## α-cristobalite SiO2(101) with 4.9 single silanols per nm², band of the symmetric C-H stretch of CH3 bonded to N (4 modes per cell) at the reacting site after the step O-Mo(NMe2)3* → O-MoH(NMe2)2* + MeN=CH2 (earlier: Mo(NMe2)4 binds at O-H and loses NMe2 as HNMe2), 1.6 nm² cell
r²SCAN+rVV10 results
remark: such values missed their lab check in r2SCAN+rVV10; the product may have lower forms
harmonic frequency ω of the band's lowest-frequency mode: 2961 1/cm
harmonic wavenumber of the highest mode in the band: 2984 1/cm
band position in the harmonic approximation with the electric vector perpendicular to the surface: 2979 1/cm
harmonic wavenumber for an electric field parallel to the surface: 2972 1/cm

## β-Si3N4(0001) with 6.0 NH2 and 6.0 NH per nm², band of the antisymmetric N-H stretch of NH2 bonded to Hf (3 modes per cell) at the reacting site before the step N-H* + N-Hf(NH2)3* → (N)2Hf(NH2)2* + NH3 (earlier: HfCl4 binds at N-H and loses Cl as HCl, then NH3 replaces the grafted group's Cl with NH2, releasing HCl (three times)), 1.5 nm² cell
r²SCAN+rVV10 results
remark: such values missed their lab check in r2SCAN+rVV10
harmonic frequency ω of the band's lowest-frequency mode: 3553 1/cm
harmonic wavenumber of the highest mode in the band: 3574 1/cm

## dimerized Si(100)-(2×1) slab with one Si–NH2 and one Si–H bond per dimer (all Si–NH2 on the same side of the row), band of the symmetric C-H stretch of CH3 bonded to C (3 modes per cell) at the reacting site after the step N-H* + Hf(NEtMe)4 → N-Hf(NEtMe)3* + HNEtMe, slab model with a cell area of 1.2 nm²
r²SCAN+rVV10 results
remark: the product may have lower forms
harmonic frequency ω of the band's lowest-frequency mode: 2995 1/cm
harmonic wavenumber of the highest mode in the band: 3013 1/cm
band position in the harmonic approximation with the electric vector perpendicular to the surface: 3012 1/cm
harmonic wavenumber for an electric field parallel to the surface: 3002 1/cm

## bare tantalum (110) substrate, band of the bend of CH bonded to two C and two Ta (mixed with the C-C stretch of CH bonded to two C and Ta; the 5th highest in wavenumber of 9 such; 2 modes per cell) at the reacting site after the step RuCp2 → Ru(C5H5)* + C5H5*, slab model with a cell area of 1.2 nm²
r²SCAN+rVV10 results
remark: such values missed their lab check in r2SCAN+rVV10; the product may have lower forms
harmonic frequency ω of the band's lowest-frequency mode: 956 1/cm
harmonic wavenumber of the highest mode in the band: 960 1/cm

## bare copper (100) substrate, band of the antisymmetric C-H stretch of CH3 bonded to Si (6 modes per cell) at the reacting site after the step SiMe3(NMe2) → SiMe3* + NMe2*, slab model with a cell area of 1.0 nm²
r²SCAN+rVV10 results
remark: such values missed their lab check in r2SCAN+rVV10; the product may have lower forms
harmonic frequency ω of the band's lowest-frequency mode: 3037 1/cm
harmonic wavenumber of the highest mode in the band: 3099 1/cm

## bare Mo(110), band of the antisymmetric deformation of CH3 bonded to N (the higher in wavenumber of 2 such; 2 modes per cell) at the reacting site before the step NMe2* + H* → HNMe2 (earlier: HNMe2 dissociates at a bond to H), 1.1 nm² cell
r²SCAN+rVV10 results
remark: such values missed their lab check in r2SCAN+rVV10
harmonic frequency ω of the band's lowest-frequency mode: 1464 1/cm
harmonic wavenumber of the highest mode in the band: 1476 1/cm

## hydroxylated α-Al2O3(0001), with 15.3 bridging OH per nm², band of the bend of OH bonded to two Al (the lower in wavenumber of 2 such; 2 modes per cell) at the reacting site before the step O-H* + RuCp2 → O-Ru(C5H5)* + CpH, 1.4 nm² cell
r²SCAN+rVV10 results
remark: such values missed their lab check in r2SCAN+rVV10; less sure, as it couples to atoms that were held
harmonic frequency ω of the band's lowest-frequency mode: 776 1/cm
harmonic wavenumber of the highest mode in the band: 804 1/cm

## amorphous InGaZnO4 with 6.9 OH/nm², band of the C-C stretch of CH3 bonded to C (the lower in wavenumber of 2 such; 2 modes per cell) at the reacting site before the step O-SiH2(NEt2)* + H2O → O-SiH2(OH)* + HNEt2 (earlier: SiH2(NEt2)2 binds at O-H and loses NEt2 as HNEt2), slab model with a cell area of 1.2 nm²
r²SCAN+rVV10 results
remark: such values missed their lab check in r2SCAN+rVV10; one small patch, and a learned potential made the glass
harmonic frequency ω of the band's lowest-frequency mode: 929 1/cm
harmonic wavenumber of the highest mode in the band: 939 1/cm
band position in the harmonic approximation with the electric vector perpendicular to the surface: 933 1/cm
harmonic wavenumber for an electric field parallel to the surface: 938 1/cm

## bare iridium (111) substrate, band of the C-H stretch of CH3 bonded to N (the lower in wavenumber of 2 such; 2 modes per cell) at the reacting site before the step SiMe3* → SiMe2* + Me* (earlier: SiMe3(NMe2) dissociates at its bond to NMe2), slab model with a cell area of 1.0 nm²
r²SCAN+rVV10 results
remark: such values missed their lab check in r2SCAN+rVV10
harmonic frequency ω of the band's lowest-frequency mode: 2832 1/cm
harmonic wavenumber of the highest mode in the band: 2853 1/cm

## TiN(111), with a full layer of F in the places of the next N, band of the symmetric Ti-F stretch of F bonded to three Ti (mixed with the motion of the slab's own bonds; the lower in wavenumber of 2 such; 11 modes per cell), 0.9 nm² cell
r²SCAN+rVV10 results
remark: such values missed their lab check in r2SCAN+rVV10; an idealized termination; less sure, as it couples to atoms that were held
harmonic frequency ω of the band's lowest-frequency mode: 400 1/cm
harmonic wavenumber of the highest mode in the band: 450 1/cm

## hydroxylated m-HfO2(-111) with 2.3 terminal and 2.3 bridging OH groups per nm², band of the Hf-O stretch of O bonded to Hf and Mo (mixed with the antisymmetric Hf-O stretch of O bonded to three Hf and Mo; the higher in wavenumber of 2 such; 2 modes per cell) at the reacting site after the step O-H* + O-MoO2Cl* → (O)2MoO2* + HCl (earlier: MoO2Cl2 binds at O-H and loses Cl as HCl), slab model with a cell area of 1.3 nm²
r²SCAN+rVV10 results
remark: such values missed their lab check in r2SCAN+rVV10; other bonds also changed, which the equation doesn't show; the product may have lower forms; less sure, as it couples to atoms that were held
harmonic frequency ω of the band's lowest-frequency mode: 530 1/cm
harmonic wavenumber of the highest mode in the band: 540 1/cm